Compound & Symmetry & Method & Remark & Harmonic mean of the directional hole effective masses [m_0] \\
\hline
InGaAlBAsN3 & P1, #1 & optB88-vdW & doubtful & 0.643 \\